Simulation summary

## LiSb₃O₄Cl₂ (space group No. 38), +1% biaxial strain in the (100) plane
r²SCAN+rVV10 results
volume per atom: 16.5 Å³ per atom

## SrCaAuAs (space group No. 216)
LDA results
volume per atom: 23.6 Å³ per atom

## Mg₂AlGa₃O₈ (space group No. 166), +1.5% shear strain between [11-20] and [1-100]
PET-MAD-S 1.6 (machine-learned potential) results
strain energy per atom: 0.704 meV atom⁻¹
shearing stress: 1.475 GPa

## cinnabar-type mercuric oxide, +1.5% biaxial strain in the (11-20) plane
BLYP+D3 results
remark: without LO-TO splitting
highest Γ-point phonon frequency: 503 cm-1

## AlAsSe₃ (space group No. 12)
rVV10 results
formation energy from the elements: -0.38 eV per atom

## ZnCd₂Ge₃As₆ (space group No. 5)
HSE06 results
formation energy from the elements: -0.12 eV per atom

## MgRuPdIn (space group No. 216), -0.8% biaxial strain in the (111) plane
LDA results
volume per atom: 15.1 Å³ per atom

## Zr₆AuAg (space group No. 200)
PBEsol results
remark: without LO-TO splitting
highest Γ-point phonon frequency: 233 cm-1

## Rb₃AuSeS (space group No. 161)
HSE06 results
calculated energy band gap: 3.07 eV

## Y₃PdNiCuAl₃ (space group No. 174)
PET-OMat-S (machine-learned potential) results
volume per atom: 19.2 Å³ per atom

## MgMoO₄ (magnesium molybdate) (space group No. 63)
rVV10 results
remark: doubtful
conduction-band effective mass: 3.30 m_0

## MgNi₂Al (space group No. 123)
LDA results
volume per atom: 12.1 Å³ per atom